At the r2SCAN meta-GGA level, a Cu3Au4In(116) slab in I4/mmm shows a work function of 4.68 eV.

According to r²SCAN+U, a Ba3Fe10SnO20(100) slab in C2/m has an adsorption energy of CO on a metal or metalloid ion of -0.29 eV.

According to r2SCAN meta-GGA, BaLaO in P4/nmm (remark: the magnetic order is undecided) has a net moment of 0.23 μB/atom.

At the BEEF-vdW, on RPBE's structures level, the (021) surface of Ti4NiSi4 in Pnma (slab: large) shows an adsorption energy of H by BEEF-vdW of -0.58 eV, an adsorption energy of OH by BEEF-vdW of -2.07 eV and an adsorption energy of H less that of OH by BEEF-vdW of 1.48 eV.

At the r2SCAN meta-GGA level, a HfCo2Al5(114) slab in I4/mmm shows a surface energy of 1.92 J/m2.

According to r²SCAN+rVV10, Y3N2 in R-3m (remark: the magnetic order is undecided) has a net moment of 0.03 μB/atom.

According to r2SCAN meta-GGA, BaPd3Bi2 in C2/m has a volume of 24.2 Å³/atom.

At the r²SCAN+rVV10 level, matlockite (PbClF) in P4/nmm shows a density of 7.24 g/cm³, an energy above competing phases of -47 meV/atom and a cohesive energy of 3.86 eV/atom. In the lab, PbClF (P4/nmm) shows a density of 7.05 g/cm³ (matlockite).

According to HSE06 hybrid DFT, Cr2SiO4 in Fddd has a theoretical least direct gap of 4.16 eV.

According to r2SCAN meta-GGA, defect chalcopyrite CdGa2S4 in I-4 has a bulk modulus of 44 GPa.

According to r²SCAN+rVV10, the (210) surface of A15 Nb3Al in Pm-3n has a surface energy of 2.42 J/m2.

According to r2SCAN meta-GGA, a RbCdBr3(110) slab in Pnma has a surface energy of 0.17 J/m2.